- LaIn2GaBr6 (R3): r²SCAN+rVV10 shortest La–Br bond length 2.93 Å, shortest Ga–Br bond length 3.07 Å, shortest In–Br bond length 3.22 Å
- FeNi4Zn5 (P4/mmm): r2SCAN average volume of iron atoms by Bader partitioning 12.7 Å^3, average volume of nickel atoms by Bader partitioning 11.9 Å^3, average volume of zinc atoms by Bader partitioning 11.5 Å^3
- C$_{10}$H$_6$CuN$_4$O$_4$ (P2$_1$/c): r²SCAN+rVV10 average volume per atom 10 Å³ per atom
- BiCu$_2$Pd$_8$ (C2/m): r2SCAN imaginary dielectric function ε$_2$ (interband only) at 3 eV 11, imaginary dielectric function ε$_2$ (interband only) at 5 eV 5.9
- Ru$_6$CrV$_5$ (Cmmm): r2SCAN magnetic polarization J 0.43 T, degree of spin polarisation at the Fermi energy 64 %
- NH$_4$SmHP$_3$O$_{10}$ (P$\bar{1}$): HSE06 (remark: 4f levels left out) theoretical band-gap energy 7.5 eV
- KSc(SeO3)2 (Pnma): r²SCAN shifted to the HSE06 gap optical absorption edge at 1 μm⁻¹ (direct transitions only) 5.71 eV, theoretical absorption edge offset above E$_g$ 0.33 eV, optical absorption edge at 10 μm⁻¹ (direct transitions only) 5.84 eV, direct-transition absorption coefficient α(589 nm) 0.00 per μm, ideal solar cell efficiency η (thickness L = 0.5 μm, direct absorption) 0.0 %
- TlVAsI6 (P312): r²SCAN+U+rVV10 electric field gradient V$_{zz}$ at Tl -3.67 ×10²¹ V/m², asymmetry parameter η of the Tl EFG tensor 0.00, electric field gradient V$_{zz}$ at V 0.25 ×10²¹ V/m², asymmetry parameter η of the V EFG tensor 0.00, unsigned quadrupole coupling constant (QCC) of V 0.311 MHz, highest NQR transition frequency for V 0.067 MHz